DFT results

## BaSrCaF6 (Imm2)
AM05 results
remark: doubtful: it includes the strain energy of another functional's geometry
enthalpy of mixing ΔH_mix from the Immm end members Ba2CaF6 and Sr2CaF6: 9.151 meV atom⁻¹